DFT results

Compound, Symmetry, Theory, Electron effective mass [m_e]
TlHgAlF6, Imma, r²SCAN, 1.70
BaNi2V2O8, R-3, r2SCAN+U, 6.00
trigonal FeAu2CrS4, P-3m1, r²SCAN, 1.50
monoclinic KTi(SO4)2·H2O, P2_1/m, r2SCAN+U, 4.10
monoclinic C5H13ClN2O, P2_1, r2SCAN+rVV10, 7.20
Sr11Ru10O33, P-1, r²SCAN, 3.70
monoclinic SrTiSiO5, C2/c, r²SCAN, 2.20
La2O2(SeO3), Pc, r²SCAN, 3.90
rhombohedral MgHfO3, R3c, r²SCAN, 2.10
KCuSe, P63/mmc, r²SCAN, 0.14
triclinic C9H16O4, P-1, r2SCAN+rVV10, 12.00
monoclinic C10H12N6O, C2/c, r2SCAN+rVV10, 9.80
tetragonal Ba2CrO5, I4mm, r²SCAN, 2.90
tetragonal Mg3NpN4, I4/mmm, r²SCAN, 2.40
monoclinic C4H2Cl2N4O3, P2_1/c, r2SCAN+rVV10, 29.00
orthorhombic C15H14F2N2O, P2_12_12, r2SCAN+rVV10, 1.90
monoclinic C10H14Cu2I2N4Se2, P2_1/c, r2SCAN+rVV10, 4.10
Cs4CuAgP2, C2/m, r2SCAN+rVV10, 0.40
tetragonal Tl6SBr4, P4/mnc, r2SCAN+rVV10, 0.36
monoclinic AgSeS2O8, C2/m, r2SCAN+rVV10, 7.60
rhombohedral Cs2Rb2HgSb2, R-3m, r2SCAN+rVV10, 0.29
monoclinic KNaV4O9·2H2O, C2/c, r2SCAN+U, 23.00
orthorhombic YOsH5, Cmcm, r²SCAN, 0.71
monoclinic SbAsTe3, C2/m, r2SCAN+rVV10, 0.21